formula	system	theory	remark	transition-state energy (relative to the free gas and the empty glass) [eV]
a-Ta3N5	reaction Ta-N + NH3 → Ta-NH2 + H-N of one molecule with one Ta-N bond, one representative bond of length 2.04 Å between the attacked Ta (bound to 6 N) and the departing N (bound to 4 Ta, at 99°, 112° and 127° to the bond)	rev-vdW-DF2 on r2SCAN+rVV10 geometries	barely checked against measurements; a learned potential made the glass; other bonds change too; probably about 0.2 eV too low, to judge by coupled cluster on molecules; the search is unsure in glasses with a metal; the attacked bond doesn't fully break	2.64